First-principles data

Cd₃BeTe₄ (space group P-43m), light: 638, lifetime: 1, gap: G0W0, bands: semilocal by a photovoltaic cell's simulation (drift-diffusion, with G0W0's gap and AMSET on r²SCAN's bands) -> ηPV (638 nm laser illumination) 0.00 %
Ag₂BeSnTe₄ (space group I-4) by a photovoltaic cell's simulation (drift-diffusion, with HSE06's gap and AMSET on r²SCAN's bands) -> ηPV (638 nm laser illumination) 22.7 %, fill factor (FF) under a 638 nm laser 76 %, Isc per watt of incident laser power at 638 nm 515 mA/W, open-circuit voltage (VOC) at a laser wavelength of 638 nm 0.58 V
In₃AlP₄ (space group I-42m), light: 638, lifetime: 1, gap: HSE06, bands: semilocal by a photovoltaic cell's simulation (drift-diffusion, with HSE06's gap and AMSET on r²SCAN's bands) -> ηPV (638 nm laser illumination) 0.00 %